First-principles data

With rev-vdW-DF2, we obtain for an ordered monolayer of the alkyne C20H38 (R-C≡CH → RCC* + ½ H2, R = octadecyl) on adsorbate-free TiN(100) (4.48 molecules per nm², 2 per cell) a gauche defect count of the molecular tails of 0 per cell, a ⟨N_bonds⟩ (molecule–surface) of 1 per molecule and a mean bonding distance between carbon in the molecule and titanium in the surface of 2.07 Å.
Calculations on substitutional Y on the Ge site next to the O vacancy in alpha-quartz GeO2 (charge 0, spin 1/2, about C1 symmetry, nucleus: O with 2 Ge at 1.76 to 1.78 Å, 2.57 Å from the atom with the most spin) with r²SCAN on HSE06 geometries (remark: this charge is never the stable one) yield an e²qQ/h for ¹⁷O of -6.60 MHz and a net unpaired spin inside the atomic Voronoi polyhedron of 0.086 electrons.
With DFT (r2SCAN), we obtain for cleavage on the (311) plane of MgAl2O4 (Fd-3m) (spinel structure, a cut that shares one atomic plane's atoms between the two sides, with O outermost on both sides) (remark: this cut was chosen for its relaxed work, and a flat one may break fewer bonds; on a k-mesh that may miss the band edges) a calculated energy gap Eg with the separation across the cleavage plane rigidly increased by 1.05 Å of 3.21 eV, a calculated energy gap Eg with the separation across the cleavage plane rigidly increased by 1.4 Å of 2.31 eV, a calculated energy gap Eg with the separation across the cleavage plane rigidly increased by 1.9 Å of 1.23 eV, a calculated energy gap Eg with the separation across the cleavage plane rigidly increased by 2.6 Å of 0.17 eV and a calculated energy gap Eg with the separation across the cleavage plane rigidly increased by 3.6 Å of 0.00 eV.
With r²SCAN+rVV10, we obtain for (0001)-oriented wurtzite-type AlN between Ru(0001) electrodes at zero bias (8 cation planes thick, hcp Ru strained to fit the film, abrupt single-domain model, with 2/3 N added for each outermost cation at its top interface, polarized toward the top interface) (remark: not checked against measurements) a P⊥(mid-film)/P⊥(bulk) of 100 %.
Calculations on a free-standing (100) slab, 0.69 nm thick, of NbAs (I41md) (4 atomic layers, with 2.4 O atoms/nm² adsorbed in an ordered layer on the top face, 300 K, current along [001]) with PBEsol + non-self-consistent spin-orbit coupling on rescaled r²SCAN geometries (remark: not checked against measurements; a slightly lower magnetic state may exist) yield a width-normalized ballistic conductance of 1.40 G₀/nm, a G_ballistic/A of 0.158 ×10¹⁵ S/m², a ballistic G/A as a fraction of the bulk value of 7.85 and a bulk-normalized conductivity (CRTA, same τ as bulk) of 6.10.
Calculations on the ligand transfer F* + SiCl2(CH3)2 → Cl* + SiFCl(CH3)2, which hands Cl to the added Zn atom (originally bonded to 5 F) on ZnF2(110) with an extra ZnF2 formula unit (1.65 nm² cell) with transition-state theory on RPBE//r²SCAN+rVV10 (remark: r2SCAN+rVV10 missed its lab check on barriers) yield a log10 of the first-order rate constant in s⁻¹ for reaction of the adsorbed reactant at 150 °C of 2.7, a log10 of the first-order rate constant in s⁻¹ for reaction of the adsorbed reactant at 250 °C of 4.4 and a log10 of the first-order rate constant in s⁻¹ for reaction of the adsorbed reactant at 350 °C of 5.5.
With HSE06 on r²SCAN geometries, we obtain for an O atom (bonded to 1 Ga and 2 Zn; 3.79 Å from the defect) at an O vacancy holding two H (charge 0; as two H on metals; the missing O was bonded to 3 Ga; nearest metals Ga at 1.8 Å, Ga at 2.1 Å, Ga at 2.2 Å, Zn at 3.4 Å and Ga at 3.5 Å) in amorphous gallium zinc oxide with an atomic Ga:Zn ratio of 2:1 (remark: such values missed their lab check; a learned potential made the glass) a NQCC C_Q for ¹⁷O of 5.89 MHz.
Calculations on a free-standing (001) film of 6 cation layers cut from tetragonal (P42/nmc) HfO2 (indexed on a 3.6 × 3.6 × 5.2 Å cell, with 1 × (O replaced by 2 Cl) on each face per 25 Å² cell) with LDA on r²SCAN+rVV10 geometries (remark: not checked against measurements; it may have no barrier to the lower form; only metastable) yield a surface energy σ (mean of both faces, relative to the crystal and free HCl and H2O at 0 K) of 1.25 J m⁻², a relative energy ΔE with the bulk m-phase (P21/c) and isolated HCl and H2O at 0 K as reference states of 445.7 meV per cation and an absolute vacuum-level difference between the two surfaces of 0.00 eV.
With PBEsol on rescaled r²SCAN geometries, we obtain for the V_Nb–O complex in NbSi2 (P6222) (O next to 3 Si, including the vacancy's formation, O taken from H2O with release of H2, removed Nb referred to the pure element) (remark: not checked against measurements) a heat of solution without zero-point correction of 4.52 eV and a ZPE-corrected solution energy (ZPE from r2SCAN) of 4.30 eV.
With HSE06 (partly with r²SCAN force constants) + T-matrix and Boltzmann transport, we obtain for a substitutional I dopant in Si (charge +2, 1 unpaired electron, no free-carrier scattering, 1e20 defects/cm³) (remark: the same calculation in r2SCAN missed its lab check on dopants that give free carriers; leaves out scattering by the defect's spin or reorientation; from a small supercell, whose images affect the defect strongly) an average rate of phonon scattering by defects at 1 THz of 1.0 ns⁻¹, an average rate of phonon scattering by defects at 1.5 THz of 8.9 ns⁻¹, an average rate of phonon scattering by defects at 2 THz of 180 ns⁻¹, an average rate of phonon scattering by defects at 3 THz of 170 ns⁻¹, an average rate of phonon scattering by defects at 4 THz of 170 ns⁻¹ and an average rate of phonon scattering by defects at 6 THz of 120 ns⁻¹.
With HSE06 on r²SCAN geometries, we obtain for tin-doped Ga2O3 in the α (R-3c) phase (Sn on 6.25% of Ga sites, 2.6×10²¹ Sn atoms per cm³) (periodic array of neutral dopants, at the undoped r2SCAN lattice, no spin-orbit coupling) (remark: this method missed its lab check) an optical effective mass for the same electron doping modeled by a rigid Fermi-level shift in the undoped host of 0.513 m_e and an unscreened free-carrier plasma energy from rigid filling of the undoped host's conduction bands to the same electron concentration of 2.64 eV.
Calculations on the gas-phase protonolysis WO2Cl2 + CH3CH(CH3)OH → WO2(CH3CH(CH3)O)Cl + HCl with PBE0-D3(BJ)//ωB97X-D3(BJ) (remark: the same calculation in ωB97M-V missed its lab check on transition metals' reaction enthalpies) yield a reaction enthalpy ΔHr (298 K) of -7.4 kJ mol⁻¹.